Ti₂Ir₂In (#127), neutral indium-on-titanium antisite (In_Ti), 30-atom cell
functional: HSEsol
near-Fermi-level density of states (DOS, window half-width ≈ 0.4 eV): 0.458 states/eV per atom

ordered Zr₀.₅Ti₀.₅Ni₂ (#65)
functional: MS-PBEl
near-Fermi-level density of states (DOS, window half-width ≈ 0.4 eV): 0.896 states/eV per atom

CaScGa (#129), neutral nitrogen in an interstitial position (Nᵢ), 24-atom cell
functional: HSE06
near-Fermi-level density of states (DOS, window half-width ≈ 0.4 eV): 0.536 states/eV per atom

AgMnTiS₄ (#74)
functional: HSE12
remark: doubtful: it relaxed to a cell whose proportions differ from the given one's by over 8%
near-Fermi-level density of states (DOS, window half-width ≈ 0.4 eV): 0.033 states/eV per atom
largest on-site spin moment: 4.071 μ_B